{"compound": "Fe2Pt", "space_group": "I41/amd", "method": "DFT (r2SCAN)", "closest Fe–Fe contact distance [Å]": 2.63, "shortest Fe–Pt bond length [Å]": 2.63}